First-principles data

compound	symmetry	method	result
CaCu2GaAl	Imm2	r²SCAN	interband ε2 at 0.5 eV 45; interband ε2 at 0.75 eV 29; interband ε2 at 1 eV 16; interband ε2 at 1.25 eV 15; interband ε2 at 1.5 eV 22; interband ε2 at 2 eV 8.8
NiCu8Au2	C2/m	r²SCAN	elastic stiffness constant C44 68.0 GPa; elastic stiffness constant C55 33.0 GPa; elastic stiffness constant C66 78.3 GPa; elastic stiffness constant C15 -18.8 GPa; elastic stiffness constant C25 3.2 GPa; elastic stiffness constant C35 14.3 GPa
YCu2Ge2	I4/mmm	r²SCAN	wavelength at the reflectance minimum 520 nm; reflectance R(λ_dip) 45 %
Li4MgReO6	C2	r²SCAN	average spin moment per Re atom including induced moments 1 μB